Calculated properties

* the gas-phase reaction Zr(MeCp)I3 → Zr(MeCp)I2 + I: PBE0-D3(BJ) Zr-I bond length to the leaving ligand in the reactant 2.731 Å, cumulative Wiberg-Mayer bond order of the leaving ligand to the remaining fragment 1.04, compliance-based force constant of the bond that breaks 144 N/m, q_Bader(leaving ligand) in the reactant -0.55 e, unrelaxed electronic dissociation energy 375 kJ/mol